Calculated properties

r2SCAN shifted to the HSE06 gap predicts that InSbO₄ in #14 has a n(0) of 1.97, a high-frequency relative permittivity of 3.88, a n at 589 nm of 2.02, a long-wavelength birefringence of 0.027, a birefringence value (Δn) at λ = 589 nm of 0.023 and an Abbe coefficient of 25. DFT-r2SCAN gives Rb₃Li₂GaF₉ in #164 a formation enthalpy of -2.9 eV/atom. DFT-r2SCAN predicts that Ti₂TaGaC₂ in #194 has a R at λ = 450 nm of 46 %, a R at λ = 550 nm of 51 %, a R at λ = 633 nm of 53 % and a R at λ = 650 nm of 54 %. r2SCAN+rVV10 gives CsHgNbCl₆ in #149 an effective mass of electrons in the (001) plane of 15 m0 and an electron effective mass along c of 3.2 m0. DFT-r2SCAN gives Sr₃Mg₄Sn₄ in #71 a real part of the relative permittivity at 633 nm of 23 and a dielectric loss factor ε″ at 633 nm wavelength of 26. r2SCAN+U predicts that Pb₂MnPuO₆ in #12 has a net magnetic moment μ of 0.0 μB per atom. DFT-r2SCAN predicts that Rb₂KOsO₄ in #139 has an average atomic basin volume of rubidium from Bader analysis of 24.4 Å³, an average atomic basin volume of potassium from Bader analysis of 20.2 Å³, an average atomic basin volume of osmium from Bader analysis of 20.7 Å³ and an average atomic basin volume of oxygen from Bader analysis of 16.2 Å³. DFT-r2SCAN predicts that ZrPtAu in I4mm has an average volume per atom of 18 A^3/atom. DFT-r2SCAN gives NiV3S6 in P-1 a ρλ along the worst axis of 80.2 ×10⁻¹⁶ Ω m² and a spin polarization of the current of 100 %. DFT-r2SCAN gives K2BaZn3F12 in R-3m a plasma energy of 0.83 eV, an rms band velocity at the Fermi level of 1.39 ×10⁵ m/s, a figure of merit ρ0λ of 105 ×10⁻¹⁶ Ω m², an ωp,min of 0.09 eV, a largest principal value of ωp of 1.01 eV and a ρλ along the most favorable axis of 70.2 ×10⁻¹⁶ Ω m². DFT-r2SCAN predicts that Ba₂NiRh₂ in #71 has a formation enthalpy of -0.1 eV/atom. r2SCAN+rVV10 gives PdSe₂O₅ in #15 a ΔE(VB1–VB2) of 0.27 eV.